First-principles data

We ran r2SCAN on HSE06 geometries on the complex formed by an interstitial hydrogen atom and magnesium incorporated on the boron sublattice (H_i–Mg_B) in h-BN (at the measured lattice, charge +1, spin 1/2, about C1 symmetry, nucleus: H with 1 N at 1.02 Å and 1 Mg at 2.12 Å, part of the defect, 2.28 Å from the atom with the most spin) and found that its isotropic ¹H HFCC a_iso is 2.17 MHz, its ¹H anisotropic hyperfine constant b (A∥ = a + 2b) is 3.86 MHz and its net unpaired spin inside the atomic Voronoi polyhedron is 0.009 electrons.
We ran HSE06 on the complex formed by an interstitial hydrogen atom and zinc incorporated on the aluminum sublattice (H_i–Zn_Al) in corundum (Al2O3) (charge -1, spin 1/2, about C3 symmetry, nucleus: H with 1 Zn at 1.77 Å and 1 Al at 1.95 Å, part of the defect and with the most spin) (remark: this charge is never the stable one) and found that its isotropic ¹H HFCC a_iso is 1363 MHz, its ¹H anisotropic hyperfine constant b (A∥ = a + 2b) is 6.20 MHz, its net unpaired spin inside the atomic Voronoi polyhedron is 0.634 electrons, its PAW-sphere s spin population of the atom is 0.355 electrons and its p contribution to the site's PAW-sphere spin magnetisation is 0.001 electrons.